Calculated properties

At the r2SCAN+rVV10 level, a shorted capacitor of polar (Pca21) Hf0.5Zr0.5O2 (001) between Ni(110) electrodes (8 cation planes thick, ordered alloy, fcc Ni strained to fit the film, abrupt single-domain model, polarization counted from cubic fluorite, at the interface that the polarization points away from) (remark: not checked against measurements) shows an areal density of Hf(film)–Ni(electrode) contacts of 5.7 per nm², a smallest interatomic separation between film-side Hf and electrode-side Ni of 2.78 Å and a mean contact distance between the film's hafnium and the electrode's nickel atoms of 3.07 Å.
According to LDA, wurtzite Al0.67Sc0.33N containing 16.7 at.% yttrium relative to total cations ((0001) epitaxial film, -1% biaxial strain, alloy modeled by one Al24Sc16Y8N48 SQS) (remark: not checked against measurements) has a longitudinal wave velocity along the c axis at constant electric displacement of 7.65 km/s.
According to rev-vdW-DF2, the reaction SiClOC(CH3)(CHC(CH3)(O))* → acac* + SiCl* on Ni/Si-terminated NiSi(010) (axes b < a < c) (acac: acetylacetonate) (remark: this method missed its lab check) has a forward activation barrier from the adsorbed reactant of 0.41 eV.
At the r2SCAN level, an O atom (bonded to 1 In, 1 Ga and 2 Zn; 2.69 Å from the defect) at an O vacancy (charge +2; the missing O was bonded to 1 In, 1 Ga and 1 Zn; nearest metals Ga at 1.8 Å, Zn at 1.8 Å, In at 2.2 Å, Zn at 2.8 Å and Zn at 3.3 Å) in a-InGaZnO4 at a low density of 5.53 g/cm³ (remark: such values missed their lab check; a learned potential made the glass) shows a nuclear quadrupole coupling constant C_Q of ¹⁷O of -3.09 MHz and a quadrupolar asymmetry of 0.81.
According to LDA, wurtzite GaN with Sc on 50% of the cation sites, with the dopants filling whole columns along c (stress-free, Ga24Sc24N48 cell, single domain) (remark: the same calculation in r2SCAN+rVV10 missed its lab check) has a piezoelectric modulus d33 of 35.6 pm/V, a piezoelectric modulus d31 of -12.8 pm/V, a piezoelectric modulus d15 of -2.9 pm/V and an effective d33,f of a film clamped by its substrate, along c of 14.96 pm/V.
According to HSE06-D3(BJ)//r2SCAN+rVV10, bis(tert-butylimido)bis(dimethylamido)molybdenum adsorbed on a full inhibitor layer of acetylacetone (enol) (bound by Hacac + OH* → C5H7O2* + H2O; 3.6 per nm²), less one molecule per cell, on amorphous Al2O3 with 7.2 OH per nm² (1.11 nm² cell) (remark: not checked against measurements; crowded by its periodic images; one patch of a glass that a learned potential made; the slab has a lower form) has an energy change on adsorption of the intact molecule (negative if bound) of -1.10 eV.
At the HSE06-D3//r2SCAN+rVV10 level, 1,2,4-triazole adsorbed on amorphous Si2N2O with 1.7 NH2, 3.4 OH and 3.4 NH per nm² (coverage 0.85 per nm², intact) (remark: not checked against measurements; one small patch, and a learned potential made the glass; the surface is metastable, as it has a lower form) shows a ΔE_ads (negative means binding) of -0.91 eV.
At the HSE06 level, interstitial H near the interface of nitrided SiO2 on 4H-SiC(11-20) (5.5 Å from interface 1 in a-SiO2, bonded to 1 O for q = +1 and to 1 Si for q = -1) (remark: one site in one model; its depth differs with its charge; this method missed its lab check) shows an effective correlation energy U for defect charge q = 0 of -1.28 eV.
At the LAK on r2SCAN geometries level, an O atom (bonded to 1 In and 3 Zn; 3.10 Å from the defect) at an O vacancy (charge 0; the missing O was bonded to 1 In, 1 Ga and 2 Zn; nearest metals Ga at 1.7 Å, In at 1.9 Å, Zn at 2.4 Å, Zn at 2.9 Å and Zn at 2.9 Å) in amorphous In-Ga-Zn-O (In:Ga:Zn = 3:1:2) (remark: such values missed their lab check; a learned potential made the glass; includes a lasting rearrangement of the glass) shows a nuclear quadrupole coupling constant C_Q of ¹⁷O of -1.95 MHz.
According to r2SCAN-D4//ωB97X-D3(BJ), the gas-phase dissociation InMe3(PH3) → InMe3 + PH3 (remark: not checked against measurements) has a dissociation energy at 0 K of 0.32 eV.
According to LDA, rock-salt Al0.75Sc0.25N doped with 12.5 at.% Y (cation basis) (cell and ions relaxed to zero stress, single Al30Sc12Y6N48 SQS cell) (remark: the same calculation in r2SCAN+rVV10 missed its lab check) has a relative energy with respect to the wurtzite phase of 85.5 meV per formula unit.
According to PBEsol ΔSCF on r2SCAN+rVV10 geometries, an Al atom (bonded to 2 C and Cl, and to 3 Ru of the surface) of intact adsorbed AlMe2Cl on bare Ru(0001) (coverage 0.99 per nm²) (remark: its lab check passed, but had no case like this; its calibration, in a metal, may not carry over; at best metastable, as a reacted form is lower) has an Al 2p3/2 binding energy (referenced to the Fermi level, calibrated to one measured line) of 72.81 eV.
According to r2SCAN+rVV10, BuSH adsorbed on Si(111), with one H on each top Si atom (molecularly adsorbed at 0.87 per nm²) has a net Bader charge of the adsorbate of -0.01 e and a vacuum level shift ΔE_vac due to adsorption of 0.07 eV.
According to a mean-field microkinetic model on rev-vdW-DF2 (worse than guessing on published processes), thermal ALD of CoSi on Co/Si-terminated CoSi(100) from Co(iPr-dad)2, then Si2Cl6, then H2 (doses: 10 Pa for 2 s then 100 Pa for 10 s then 100 Pa for 10 s, with 5 s purges, iPr-dad: 1,4-diisopropyl-1,4-diazabutadiene) (remark: this model missed its lab check; growth from the precursor alone may be false; the model has no sink for the precursor's carbon, so any that stays limits growth; some by-products' volatility is assumed; self-limited growth) has a net growth per cycle (GPC) of Co at 300 °C of 1.3 atoms/nm² and a net growth per cycle (GPC) of Si at 300 °C of 1.3 atoms/nm².
According to r2SCAN-D4//ωB97X-D3(BJ), the gas-phase electron-impact dissociative ionization MoOI2 + e⁻ → O⁺ + MoI2 + 2e⁻ (remark: not checked against measurements) has a minimum energy thermochemically required for the reaction at 0 K of 20.38 eV.
According to PBEsol, gadolinium-doped Hf0.5Zr0.5O2 in the polar Pca2_1 phase, Gd on 6.25% of cation sites with compensating V_O on 1.56% of O sites (cell and ions relaxed to zero stress, single Hf15Zr15Gd2O63 SQS cell, single-domain state, 1 along the long axis, 3 along P measured from the fluorite phase) (remark: not checked against measurements) has a second-order elastic constant C44 of 81 GPa, a second-order elastic constant C55 of 76 GPa and a second-order elastic constant C66 of 111 GPa.
According to RPBE, adsorbed Sb cluster of size n = 3 on Ti(0001) (lowest-lying isomer found, unreacted with the support) (remark: the same calculation in r2SCAN+rVV10 missed its lab check; the slab's magnetism may be an artefact) has an energy per atom to break the cluster up completely into isolated adatoms on the surface of -0.06 eV, an E_detach (one atom to an isolated adatom) of -0.11 eV and an average binding energy per atom of the supported cluster, free-atom reference (positive = bound) of 3.89 eV.
At the DD-r2SCAN level, Cr on Si's site in 4H-SiC (space group P63mc) (on the quasi-cubic site of Si, net spin 2 μB at charge 0 and 3 μB at charge -1) (remark: from an extrapolated curve; such barriers missed their lab check, and real ones can be far lower) shows a height of the crossing point above the initial-state minimum in the configuration coordinate diagram, electron capture at q = 0 of 0.23 eV.
According to HSE06, the point defect F_i in α-quartz SiO2 (charge 0, spin 1/2, about C1 symmetry, nucleus: O with 2 Si at 1.61 to 1.62 Å, 2.21 Å from the atom with the most spin) has a ¹⁷O principal hyperfine coupling constant (smallest in magnitude) of -49.1 MHz, an oxygen-17 hyperfine interaction tensor eigenvalue with the middle absolute value of -49.6 MHz, a ¹⁷O HFC principal value A_ii (greatest in magnitude) of -121 MHz and a core contribution to the ¹⁷O Fermi contact term of 18.5 MHz.
At the LAK on r2SCAN geometries level, an O atom (bonded to 3 In and 1 Zn; 3.02 Å from the defect) at interstitial H (charge -1; as H on metal; nearest metals Zn at 1.5 Å, In at 2.2 Å, Zn at 2.5 Å, In at 2.6 Å and Zn at 2.8 Å) in amorphous In-Zn-O with In:Zn = 1:2 (remark: such values missed their lab check; a learned potential made the glass; usually not the lowest form at this charge; includes a lasting rearrangement of the glass) shows a nuclear quadrupole coupling constant C_Q of ¹⁷O of -2.22 MHz.
According to ωB97X-D3(BJ), the gas-phase abstraction reaction of SiH2Cl2 with CH3 to give SiH2Cl and CH3Cl has a newly formed C–Cl bond distance in product 2 of 1.77 Å, a Mayer bond order of the new C-Cl bond in the second product of 0.97 and a q(C) (Hirshfeld, second product) of -0.08 e.
At the ωB97M-V//ωB97X-D3(BJ) level, gaseous TaF3(NH2) (name: amidotrifluorotantalum) shows an energy change on structural relaxation of the cation after vertical ionization of -1.14 eV and an anion energy change on optimisation from the neutral molecule's geometry of -1.19 eV.
According to PBE0-D3(BJ), gaseous InHF2 has a dipole moment of 3.57 D, a highest occupied molecular orbital eigenvalue, ε_HOMO of -9.99 eV, a computed energy difference between the LUMO and the HOMO of 8.09 eV, a ZPE of 24.5 kJ mol⁻¹, a standard molar entropy at 298 K of 292 J/(mol K) and a strongest IR band position (harmonic) of 399 cm^-1.
According to r2SCAN with HSE06 band edges, the point defect Ti_i in β-Si3N4 (space group P6_3/m, #176) (optimal growth conditions for doping, Ti at -1.67 eV on a chemical-potential scale where the pure element is 0) (remark: a lower state may be missing; an unsure finite-size correction; not checked against measurements) has a formation energy (charge +3, Fermi level at VBM) of -1.47 eV and a formation energy (charge -4, Fermi level at VBM) of 29.91 eV.